Simulation summary

Task: estimate the RPBE result for the Al vacancy on Al-terminated D022 Al3Nb(101) (ideal cut, lowest-energy termination) (remark: the same calculation in r2SCAN missed its lab check on pure metals' adatoms; this ideal face wouldn't be stable in equilibrium).
Answer: migration barrier (along [010]) 0.67 eV and migration barrier (across [010]) 0.76 eV

Task: estimate the r²SCAN result for GaAs (space group F-43m) (under uniaxial tension along [221], all other stress components relaxed) (remark: not checked against measurements).
Answer: engineering tensile strain at the peak stress 17.5 %

Task: estimate the ωB97M-V//ωB97X-D3(BJ) result for the gas-phase dissociative ionization e⁻ + ZnCl(OEt) → Zn(OEt)⁺ + Cl + 2 e⁻ (remark: not checked against measurements).
Answer: thermochemical threshold energy at 0 K 12.66 eV

Task: estimate the r2SCAN+rVV10 result for the reaction Si-H + NH3 → Si-NH2 + H2 of one molecule with one Si-H bond in hydrogenated amorphous silicon carbonitride (SiCN:H) with 21% H (modelled as Si46N32C26H28) (at one 1.49 Å bond picked for a low transition state, with the attacked Si bonded to 1 H and 3 N, and the leaving H to 1 Si) (remark: the glass is a bond-switching model; this glass's gap and easiest reactions may be those of defects).
Answer: zero-point correction to the energy of the molecule beside the bond before it reacts (relative to the free gas and the empty glass) 0.08 eV and zero-point correction to the reaction energy (from the free gas and the empty glass, with the by-product removed to the gas) -0.17 eV

Q: What does optB88-vdW//rev-vdW-DF2 give for the reaction OH* → H* + O* on Mo(321) (remark: not checked against measurements)?
A: The reaction energy (each species adsorbed separately) is -0.78 eV.

Q: What does LC-ωPBE-D3(BJ)/SMD//B3LYP-D4 give for the aqueous cleavage of the Si-N bond of Si(OH)3-NHSiF3 (a cluster model of silicon nitride) by OH⁻ (3 further explicit waters, etchant at 1 mol/L, associative path) (remark: this method missed its lab check)?
A: The Gibbs energy of the reactant complex relative to the separated reactants (25 °C) is -17.7 kJ/mol, the Gibbs energy of the first transition state relative to the separated reactants (Si-O forms and H transfer, 25 °C) is 43.8 kJ/mol, the Gibbs energy of the first intermediate relative to the separated reactants (adduct, 25 °C) is 11.9 kJ/mol, the Gibbs energy of the second transition state relative to the separated reactants (H transfer, 25 °C) is 60.3 kJ/mol, the Gibbs energy of the second intermediate relative to the separated reactants (adduct, 25 °C) is 61.0 kJ/mol and the Gibbs energy of the third transition state relative to the separated reactants (Si-N breaks, 25 °C) is 66.2 kJ/mol.

Q: What does HSE06-D3(BJ)//r2SCAN+rVV10 give for the reaction [C4H7O2]* + Ru(EtCp)2 → EtCp* + [C4H7O2]Ru(EtCp) (Ru(EtCp)2 = bis(ethylcyclopentadienyl)ruthenium) at a full inhibitor layer of butanoic acid (bound by nPrCOOH + OH* → C4H7O2* + H2O; 0.7 per nm²) on methylated amorphous SiO<sub>2</sub> with 2.8 Si-CH<sub>3</sub>/nm² and 1.4 OH/nm² (model of SiOCH) (1.45 nm² supercell) (remark: not checked against measurements; one patch of a glass that a learned potential made; the slab may have a lower form)?
A: The reaction energy (from the separated reactants to the separated products) is 2.92 eV.

Q: What does r²SCAN give for an O atom (bonded to 1 In, 1 Ga and 1 Zn; 2.96 Å from the defect) at an O vacancy holding one H (charge -1; as H on metal; the missing O was bonded to 2 In and 1 Zn; nearest metals In at 2.0 Å, In at 2.1 Å, Zn at 2.7 Å, Zn at 3.5 Å and In at 3.6 Å) in InGaZnO<sub>4</sub> in a low-density amorphous state at 5.53 g/cm³ (remark: such values missed their lab check; a learned potential made the glass; it may ionize in a larger cell; metals trap two of the electrons, and in HSE06 such forms are almost never as stable as charge +1)?
A: The quadrupole coupling C_Q of ¹⁷O is 5.07 MHz and the field-gradient asymmetry η is 0.37.